Simulation summary

an O vacancy with added H near the interface of amorphous Al2O3 on β-Ga2O3(-201), 5.0 Å into the amorphous Al2O3 from interface 1 by HSE (remark: one site in one model; a lower structure may be missing; the passivant doesn't stay bonded at the defect; not checked against measurements) -> binding energy (positive if bound) relative to a free H atom (Fermi level at the VBM of β-Ga2O3) 5.08 eV, binding energy (positive if bound) relative to a free H atom (Fermi level at mid-gap of β-Ga2O3) 2.99 eV